{"compound": "Ti-Mn-Ir compound Ti3Mn2Ir", "space_group": "P4/mmm", "method": "r²SCAN", "Vzz at the Mn nucleus [×10²¹ V/m²]": 1.92, "ηQ(Mn)": 0.00, "absolute value of eQV_zz/h at the manganese nucleus [MHz]": 15.3, "highest nuclear quadrupole resonance frequency of manganese [MHz]": 4.59}
{"compound": "thallium calcium manganese bromide TlCaMnBr5", "space_group": "C2/c", "method": "r2SCAN+U+rVV10", "magnetic moment per atom [μB/atom]": 0.00}
{"compound": "calcium bismuth chromium oxide CaBiCr2O8", "space_group": "F222", "method": "r2SCAN+U", "C11 [GPa]": 232, "C12 [GPa]": 70.3, "C13 [GPa]": 71.5, "C22 [GPa]": 107, "C23 [GPa]": 93.7, "C33 [GPa]": 112}
{"compound": "Pd4PtCu3", "space_group": "Pmma", "method": "r²SCAN", "Re εr at 633 nm wavelength": -12, "absorptive part ε2 of the complex permittivity for 633 nm light": 20}
{"compound": "La-Rh-Al compound La2Rh3Al5", "space_group": "Ibam", "method": "r²SCAN", "spectral extent of optical hyperbolicity [eV]": 0.00, "mean imaginary dielectric constant ε₂ due to interband transitions at wavelengths of 800 to 2500 nm": 37}
{"compound": "Mn-Fe-Rh compound MnFe3Rh4", "space_group": "P4/mmm", "method": "r²SCAN", "ρλ along the worst axis [×10⁻¹⁶ Ω m²]": 17.3, "degree of transport spin polarisation [%]": 72}
{"compound": "lithium barium thulium telluride LiBaTmTe3", "space_group": "Cmcm", "method": "HSE06", "remark": "4f levels left out", "calculated VBM–CBM gap [eV]": 1.53}
{"compound": "LaNi5P2", "space_group": "Immm", "method": "r²SCAN", "La 5d electron count per atom (filled states)": 2.4, "EF-referenced center of mass of the occupied La 5d partial DOS [eV]": -3.10, "La 4f electron count per atom (filled states)": 0.2, "EF-referenced center of mass of the occupied La 4f partial DOS [eV]": -2.18, "Ni 3d electron count per atom (filled states)": 8.8, "EF-referenced center of mass of the occupied Ni 3d partial DOS [eV]": -2.16}
{"compound": "Y6Bi2AsTe3", "space_group": "C2/m", "method": "r2SCAN+rVV10", "400–700 nm absorption cross section per volume of a sphere in water in the small-particle limit [μm²/μm³]": 11, "700–1350 nm absorption cross section per volume of a sphere in water in the small-particle limit [μm²/μm³]": 14}
{"compound": "TiCoIrIn", "space_group": "F-43m", "method": "r²SCAN", "volume [Å^3/atom]": 15.1}
{"compound": "palladium silver arsenide Pd7AgAs2", "space_group": "I4/mmm", "method": "r²SCAN", "electronic density of states at the Fermi level N(EF) [per eV per atom]": 0.45}
{"compound": "zirconium iridium aluminum boride Zr2Ir5AlB2", "space_group": "P4/mbm", "method": "r²SCAN", "mean net atomic charge of Zr from Bader analysis [e]": 1.88, "mean net atomic charge of Ir from Bader analysis [e]": -1.17, "mean net atomic charge of Al from Bader analysis [e]": 2.12, "mean net atomic charge of B from Bader analysis [e]": -0.02}